Computed values

With HSE06 on r2SCAN geometries, we obtain for an O atom (bonded to 2 Ga and 2 Zn; 3.75 Å from the defect) at interstitial H (charge +1; as a hydroxyl; nearest metals Zn at 2.3 Å, Ga at 2.6 Å, In at 2.6 Å, In at 2.7 Å and Ga at 2.9 Å) in a-In–Ga–Zn–O with cation ratio In:Ga:Zn = 2:3:1 (remark: such values missed their lab check; a learned potential made the glass) a ¹⁷O quadrupole coupling C_Q (eQV_zz/h) of -2.93 MHz.
With r2SCAN on r2SCAN+rVV10 geometries, we obtain for 2H-WSe2:O (P63/mmc, [O] = 6.7×10²⁰ cm⁻³, 2.08% of Se sites) (neutral dopants periodically arranged in the layered bulk, cell fixed to the undoped r2SCAN+rVV10 one, spin-orbit interaction omitted) (remark: the same calculation in HSE06 missed its lab check) a calculated energy gap change due to doping, between the band edges of host character of 0.000 eV.
With harmonic transition-state theory on optB88-vdW//rev-vdW-DF2, we obtain for the reaction HCOOH* → HCOO* + H* on Mo(321) precovered with 10.8 F per nm² (1.11 nm² cell) (remark: the same calculation in rev-vdW-DF2 missed its lab check on clean surfaces' barriers) a base-10 logarithm of the forward reaction rate constant in s⁻¹ at 200 °C of 7.0, a base-10 logarithm of the forward reaction rate constant in s⁻¹ at 300 °C of 8.1, a base-10 logarithm of the forward reaction rate constant in s⁻¹ at 400 °C of 8.8 and a log10 of the backward rate constant in site⁻¹ s⁻¹ at 300 °C and unit coverages of 3.1.
With PBEsol, we obtain for P on N's site in beta-Si3N4 (space group P63/m) (6h N site, charge -2, P relaxed off the site) (remark: its small supercell probably lowers the symmetry) an on-site force constant of P along the softest direction of 6.2 eV/Å², a middle eigenvalue of the on-site force-constant matrix of P of 21.7 eV/Å² and an on-site IFC of P (stiffest axis) of 29.0 eV/Å².
With binary-encounter-Bethe (BEB) theory on G0W0 levels//ωB97X-D3(BJ), we obtain for gaseous Te2 (name: ditellurium) (remark: this method missed its lab check) a total electron-impact ionization cross section at the peak of 11.9 Å².
With HSE06, we obtain for a Ga atom (bonded to 3 O at 1.91 to 2.00 Å and 1 In at 2.96 Å; 1.6 Å from the defect's centre; 6.6 Å into the amorphous InGaZnO4 from the other interface) at an O vacancy (charge 0; 6.5 Å into the amorphous InGaZnO4 from the interface) in a stack of amorphous HfO2/amorphous InGaZnO4 heterostructure (remark: one small model of the interface) a q_IAO(Ga) in the ground state of 0.63 e.
Calculations on the aqueous conversion of [Cu(C2H2N3)(C2H3N3)(H2O)3]⁺ (square pyramidal, doublet, ligand bound by 2 ring N, protonated at ring N) to [Cu(C2H3N3)2(OH)(H2O)]⁺ (square planar, doublet, ligand bound by 2 ring N, protonated at ring N ×2) (balanced by liquid water; ligand, in any protonation state: 1,2,4-triazole) with LC-ωPBE-D3(BJ)/SMD//B3LYP-D4 with no outer waters (remark: not checked against measurements) yield a standard-state Gibbs free energy change (25 °C) of 15.6 kJ mol⁻¹.
With ωB97M-V/SMD//B3LYP-D4, we obtain for the second transition state in the aqueous oxidation of the Al-P bond of AlCl2(H2O)-PH2 (a cluster model of AlP) by Br2 (3 further explicit waters, etchant at 1 mol/L, multistep oxidation; at this point: Al-P breaks) an Al(central)–P(leaving) Wiberg index of 0.09, an IAO atomic charge at the Al centre of 1.23 e and an intrinsic atomic orbital (IAO) charge of the departing phosphorus of 0.28 e.